First-principles data

Co5Al3Ga3 (space group Imm2) was studied in MACE-MPA-0 (machine-learned potential), where its polycrystalline transverse sound velocity equals 3.527 km s⁻¹ and its θD from elastic constants equals 503.1 K.

La2Fe3 (space group P-3m1, #164) was studied in r²SCAN, where its average DOS within approximately ±0.4 eV of the Fermi level equals 0.950 states/eV per atom, its near-EF spin polarization equals -23.61 % and its max. atomic spin moment ms equals 2.612 μ_B.

Au substituting for Pt in Ti3Pt (space group Pm-3n) (1 in 8) was studied in r²SCAN, where its substitution energy E_sub equals 1.18 eV.

YPtZnAl2 (space group I4mm, #107) was studied in PET-MAD-S 1.6 (machine-learned potential), where its polycrystalline shear modulus in the Voigt-Reuss-Hill approximation equals 28.58 GPa, its aggregate Young's modulus Y (VRH) equals 78.04 GPa, its C11 equals 112.3 GPa, its C12 equals 80.55 GPa, its C13 equals 91.41 GPa and its C33 equals 126.0 GPa.

HfZr3Mn4Rh4Ge4 (space group P-43m, #215) was studied in LC-ωPBE (remark: doubtful: it includes the strain energy of another functional's geometry), where its enthalpy of mixing ΔH_mix from the F-43m end members ZrMnRhGe and HfMnRhGe equals -0.340 meV/atom.

trigonal rubidium hexafluorogermanate was studied in GGA-PBEsol, where its ΔHf equals -2.79 eV atom⁻¹.

marcasite-type ruthenium dinitride was studied in GGA-PBEsol, where its average DOS within approximately ±0.4 eV of the Fermi level equals 0.475 states/eV per atom.

Cs2Sb (space group Pnma, #62) was studied in r²SCAN+D3(BJ)-ATM, where its ΔHf equals -0.60 eV atom⁻¹.

Within GGA-PBEsol, a neutral O-site vacancy (site 3 of 4) in Mg7NiO8 (space group P4/mmm, #123) (periodic cell with 32 atoms) (remark: doubtful: the moment doesn't fit the electron count, so bands are partly filled on this k-mesh) is found to have an average DOS within approximately ±0.4 eV of the Fermi level of 0.131 states/eV per atom, a near-EF spin polarization of -34.59 %, a net spin magnetic moment per cell of 3.448 μ_B and a max. atomic spin moment ms of 1.274 μ_B.

Ti2Si3C5 (space group Cm) was studied in HSE, where its theoretical bandgap equals 2.02 eV.

Within DFT-LDA, a Si-on-O substitution in 2H-ScCuO2 (25% Si doping) is found to have a theoretical E_gap (HOMO-LUMO) of 0.000 eV.

A Ni-on-Pt substitution (site 1 of 3) in La2Pt4Al3Si (space group P-4m2, #115) (1 of 16 replaced) was studied in r²SCAN, where its average DOS within approximately ±0.4 eV of the Fermi level equals 0.569 states/eV per atom.

anatase-type zirconia(110) (slab thickness = 4.2 Å) was studied in HSE06@PBE, where its valence band maximum below the vacuum level equals 6.52 eV.

Within HSE, PdNiCu(110) (space group I4mm, #107) (slab thickness = 9.4 Å) is found to have a theoretical bandgap of 0.00 eV.

MgZnPbSnTe4 (space group P2/m) was studied in PET-OMAD-S (machine-learned potential), where its incompressibility equals 46 GPa.

W2FeB2 (space group P4/mbm) was studied in TM (remark: doubtful: it includes the strain energy of another functional's geometry), where its ΔHf equals -0.46 eV atom⁻¹.

A Rh-on-Pt substitution in L12 PtNi3 (space group Pm-3m, #221) (1 of 8 replaced) was studied in r²SCAN, where its average DOS within approximately ±0.4 eV of the Fermi level equals 1.100 states/eV per atom, its near-EF spin polarization equals -67.69 % and its max. atomic spin moment ms equals 0.908 μ_B.

A two-dimensional (2D) nanosheet of PtV2Te6 (space group C2/m, #12) (2L) was studied in HLE17, where its average DOS within approximately ±0.2 eV of the Fermi level equals 0.589 states/eV per atom, its near-EF spin polarization equals 34.84 % and its max. atomic spin moment ms equals 2.372 μ_B.

Experiment gives ZnSe (stilleite, cubic, F-43m) a density of 5.263 g/cm³ (298 K, X-ray cell volume). zinc selenide (ZnSe) (space group C222, #21) was studied in r²SCAN, where its cell length a equals 3.966 Å, its lattice constant b equals 6.866 Å, its c-axis lattice parameter equals 9.085 Å, its volumetric mass density equals 5.813 g/cm³, its ⟨dNN⟩ equals 2.495 Å and its average nearest-neighbor distance around Se (CN = 4) equals 2.495 Å.

Within GGA-PBEsol, a N-on-C substitution (site 1 of 3) in GeSi12C3 (space group Cm, #8) (1 of 6 replaced) (remark: doubtful: a label or description may not fit the structure that was computed) is found to have an avg. dopant–NN distance (4 neighbors) of 2.043 Å.

Within r²SCAN, a Sb-on-Cu substitution in SrCu2B2O6 (space group I4/mcm, #140) (1 of 8 replaced) (remark: not the ground state; doubtful: two programs disagree under PBEsol) is found to have a net spin magnetic moment per cell of 6 μ_B and a max. atomic spin moment ms of 0.627 μ_B.

Within MEAM (force field), V2Pd5 (space group C2/c, #15) is found to have a minimum optical phonon frequency ω_min at the Γ point (imaginary modes negative) of 89.84 cm⁻¹.

An Y-on-Sr substitution in SrZnSb2 (space group P4/nmm, #129) (1 of 8 replaced) was studied in GGA-PBEsol, where its substitution energy E_sub equals 0.00 eV.

CaAg2SnS4(100) (space group I-42m, #121) (slab thickness = 15.3 Å) was studied in HSE, where its conduction band minimum below the vacuum level equals 4.08 eV.

CaAuSb(10-10) (space group P63mc, #186) (slab thickness = 16.1 Å) was studied in SG4, where its conduction band minimum below the vacuum level equals 3.77 eV.

Within r²SCAN+D3(BJ), Na2LiPSe4(100) (space group I-4, #82) (slab thickness = 14.2 Å) is found to have a conduction band minimum below the vacuum level of 3.91 eV.

A neutral Co-site vacancy (site 2 of 2) in NbW2MoCo8 (space group P-4m2, #115) (24-atom supercell, elemental reference states) was studied in r²SCAN+rVV10 (remark: doubtful: it includes the strain energy of another functional's geometry), where its E_form equals 1.95 eV.

WCo5(10-10) (space group P-62m, #189) (slab thickness = 3.8 Å) was studied in GGA-PBEsol, where its ⟨dNN⟩ equals 2.401 Å, its slab thickness d between the centres of the outermost atoms equals 2.411 Å and its minimum distance between any two atoms equals 2.371 Å.

Within PET-OMAD-S+D3(BJ) (machine-learned potential), InGa2Te3 (space group C2/m, #12) (remark: without LO-TO splitting) is found to have a maximum zone-center phonon frequency (no LO-TO splitting) of 259 cm⁻¹.

Ru2CoNiAl4 (space group P4/mmm) was studied in DFT-LDA, where its average DOS within approximately ±0.4 eV of the Fermi level equals 0.316 states/eV per atom.

Within PET-MAD-S 1.6 (machine-learned potential), neutral Pd on the Mg site in Mg2Sc3Pd3 (space group P63/mcm, #193) (32-atom supercell, elemental reference states) is found to have an E_form of -0.35 eV.

A neutral interstitial O atom in diyttrium carbide electride (in the carbon-rich limit, using a cell of 36 atoms) was studied in MACE-MPA-0 (machine-learned potential), where its E_form equals -6.15 eV.